{"formula": "amorphous In-Ga-Zn-O (In:Ga:Zn = 1:3:6)", "case": "O atom (bonded to 3 Zn; 3.39 Å from the defect) at an O vacancy holding one H (charge +1; as H on metal; the missing O was bonded to 2 Ga and 1 Zn; nearest metals Ga at 1.8 Å, Ga at 1.8 Å, Zn at 2.6 Å, Zn at 3.2 Å and Ga at 3.4 Å)", "xc": "LAK on r2SCAN geometries", "remark": "such values missed their lab check; a learned potential made the glass", "oxygen-17 quadrupolar coupling C_Q [MHz]": 3.88}
{"formula": "reaction 2 Ni(CH2CHCH2)Cp(g) + 17/2 [AlH(CH3)2]2(g) → Ni2Al3(s) + 2 Al(CH2CHCH2)(CH3)2(g) + 2 AlCp(g) + 10 Al(CH3)3(g) + 17/2 H2(g)", "xc": "rev-vdW-DF2", "remark": "this method missed its lab check, putting depositions too far uphill", "reaction energy without zero-point or thermal corrections [eV]": 2.71, "Gibbs free energy of reaction at 200 °C and 1 bar partial pressure of each gas [eV]": -6.02, "Gibbs free energy of reaction at 300 °C and 1 bar partial pressure of each gas [eV]": -7.69, "Gibbs free energy of reaction at 400 °C and 1 bar partial pressure of each gas [eV]": -9.36}
{"formula": "monoclinic (P21/c) ZrO2 with N on 3.12% of the anion sites and F on 3.12% of the anion sites", "case": "stress-free, Zr32O60N2F2 cell", "xc": "HSE06 on r2SCAN+rVV10 geometries", "remark": "not checked against measurements", "E_HOMO − E_HOMO(polar Pca2_1 phase), anion-aligned [eV]": 0.02, "conduction band minimum relative to that of the polar Pca21 phase (aligned at the anions) [eV]": -0.25}
{"formula": "Q³ α-cristobalite SiO2(101) surface (4.9 SiOH nm⁻²)", "case": "band of the O-H stretch of weakly hydrogen-bonded OH bonded to Ga and Si (one mode per cell) at the reacting site before the step Ga-O-H* + HfCl4 → Ga-O-HfCl3* + HCl (earlier: GaMe3 binds at O-H and loses Me as CH4, then H2O replaces the grafted group's Me with OH, releasing CH4 (twice)), 1.6 nm² cell", "xc": "PBEsol", "remark": "another conformer than in r2SCAN+rVV10", "mean length of the bonds involved in the stretch [Å]": 1.004}